| Formula | Space group | Method | Result |
|---|---|---|---|
| chalcopyrite ZnSiAs2 | I-42d | DFT-r2SCAN | valence-band hole effective mass within the ab plane 0.40 mₑ; c-axis hole mass mh,c 0.29 mₑ |
| Mg5Se4S | Immm | DFT-r2SCAN | single-crystal elastic constant C11 135 GPa; single-crystal elastic constant C12 38.3 GPa; single-crystal elastic constant C13 32.9 GPa; single-crystal elastic constant C22 129 GPa; single-crystal elastic constant C23 38.5 GPa; single-crystal elastic constant C33 134 GPa |
| NbMn2B4 | Immm | DFT-r2SCAN | saturation magnetisation μ_0M_s 0.88 T; spin polarisation at the Fermi level -26 % |
| AlTe | R3m | r2SCAN+rVV10 shifted to the HSE06 gap | calculated onset energy in excess of the band gap Eg 1.30 eV; direct optical absorption onset E_onset at 10 μm⁻¹ 2.97 eV; optical absorption coefficient for vertical transitions at a wavelength of 589 nm 0.00 per μm; ideal solar cell efficiency for a 0.5 μm thick absorber with direct absorption only 4.6 % |
| Rb3BaMn2F9 | P-3m1 | r2SCAN+U | conduction-band effective mass 0.57 mₑ |
| CaTiV(PO4)3 | Cc | r2SCAN+U | dE_g/dP -10.9 meV/GPa; calculated V(dE_g/dV) 1.48 eV; calculated slope of the minimum direct gap vs. ln(V/V0) 1.24 eV; logarithmic volume derivative of the magnetic moment 0.08; bulk modulus of elasticity 136 GPa |
| CsPbPuCl6 | C2 | r2SCAN+U | E_f -2.1 eV atom⁻¹ |
| alpha-LiAlSi2O6 | - | DFT-r2SCAN | conduction-band effective mass 0.48 mₑ |
| Ce3OsI3 | P2_1/m | r2SCAN+rVV10 | conduction-band effective mass 1.40 mₑ |
| Ba3FeNb2O9 | C2/m | r2SCAN+U | mean atoms-in-molecules (AIM) charge on Ba 1.59 e; mean atoms-in-molecules (AIM) charge on Fe 1.52 e; mean atoms-in-molecules (AIM) charge on Nb 2.80 e; mean atoms-in-molecules (AIM) charge on O -1.32 e |
| CaGaO2Br | C2/m | DFT-r2SCAN | E_f -2.4 eV atom⁻¹ |
| ReO2Cl3 | Pnnm | r2SCAN+rVV10 | hole effective mass along b 12 mₑ; hole effective mass along the a axis 12 mₑ; c-axis hole mass mh,c 15 mₑ |